Simulation summary

Crystal & Method & Remark & TS Hf···C distance (bond cleavage) [Å] & net Bader charge on the adsorbate in the activated complex [e] & Zero-point energy correction to the forward activation energy [eV] \\
\hline
reaction Hf(cyclo[CCHCHCHCH])(NH)Cl* → Hf(NH)Cl* + cyclo[CCHCHCHCH]* on Hf/N-terminated HfN(100) & rev-vdW-DF2 & the saddle has no imaginary mode on a rigid slab; a much lower path may exist; DFT didn't follow the whole path & 2.45 & -1.56 & -0.11 \\